Calculated properties

According to r²SCAN+rVV10, a gain peak (mostly the umbrella of CH3 bonded to Pt) in the infrared difference spectrum (after less before, reacting groups only, field normal to the surface, 20 cm-1 line width) of the step Pt(MeCp)Me3 → C9H15Pt* + H* (Pt(MeCp)Me3 dissociates at a C-H bond of the ring's methyl) on bare ruthenium (0001) substrate (in-plane cell area of 1.0 nm²) (remark: not checked against measurements; the product may have lower forms) has a ΔIIR gained per cell (equal-height single line) of 28 km/mol.